Mo3Ru4Co in Cmm2 | OFR2 | formation energy 0.1 eV/atom
VNi₂Pb in P2₁/m | DFT-r2SCAN | formation energy 0.1 eV/atom
TaPd₂In in P4/mmm | AM05 (remark: doubtful: it includes the strain energy of another functional's geometry) | formation energy -0.3 eV/atom
YSc₂SiC in P4/mmm | DFT-HSE06 | formation energy -0.7 eV/atom
URh₅Al₂ in I4/mmm | DFT-HSE06 (remark: doubtful: it includes the strain energy of another functional's geometry) | formation energy -1.1 eV/atom
Sn₃SSeTe in C2/m, ordered, space group C2, 57% unlike pairs | r2SCAN+rVV10 (remark: doubtful: it includes the strain energy of another functional's geometry) | formation energy -0.4 eV/atom
Ta2Al3Ti2 in R-3m | r2SCAN+SOC | formation energy -0.1 eV/atom
K₂I₃BrF₂ in I4mm | r2SCAN+D3(BJ) (remark: doubtful: it includes the strain energy of another functional's geometry) | formation energy -1.6 eV/atom
TiAgNiGa in F4̄3m | DFT-HSE06 (remark: doubtful: it includes the strain energy of another functional's geometry) | formation energy -0.2 eV/atom
LaCuCdAs₂ in P3m1 | DFT-HSE06 | formation energy -0.8 eV/atom
InPS3 in Immm | PET-OMat-S (machine-learned potential) | formation energy -0.3 eV/atom
GeH₃F in P2₁/c | SCAN (remark: doubtful: it includes the strain energy of another functional's geometry) | formation energy -0.6 eV/atom
Lu8Fe2InGa5 in I4/mmm | DFT-PBEsol | formation energy -0.4 eV/atom
InAl₄P₄Sb in R3m | PET-OMAD-S (machine-learned potential) | formation energy -0.4 eV/atom
Al₂B₄N₃As₃ in Amm2 | PET-OMAD-S (machine-learned potential) (remark: doubtful: it includes the strain energy of another functional's geometry) | formation energy -0.1 eV/atom
BaSrInVO₆ in F4̄3m | DFT-PBEsol | formation energy -2.5 eV/atom
Ga2SnI6 in R3 | r2SCAN+D3(BJ) | formation energy -0.8 eV/atom
Cd3HgS2Se2 in R3m | SevenNet-0 (machine-learned potential) | formation energy -0.5 eV/atom
Mn₂Cd₅Ga in Pbam | BLYP (remark: doubtful: it includes the strain energy of another functional's geometry) | formation energy 0.2 eV/atom
C18H12N2Te2 in C2 | rVV10 | formation energy 0.1 eV/atom
Na₂AgCl in Cmcm | DFT (LDA) (remark: doubtful: it relaxed to a cell whose proportions differ from the given one's by over 8%) | formation energy -0.9 eV/atom
V₆SnGe in Pm3̄ | DFT-HSE06 | formation energy -0.3 eV/atom
SnY4S7 in P-3m1 | r2SCAN+rVV10 | formation energy -2.0 eV/atom
Pt₂HgSn₄ in R3̄m | r2SCAN+rVV10 (remark: doubtful: it includes the strain energy of another functional's geometry) | formation energy -0.4 eV/atom